Simulation summary

rhombohedral Bi2ScAlO6 (R3) by r2SCAN meta-GGA (remark: without LO-TO splitting) → highest zone-center phonon frequency 714 cm-1
trigonal CuSnSb (P3m1) by DFT (PBEsol) (remark: without LO-TO splitting) → highest zone-center phonon frequency 192 cm-1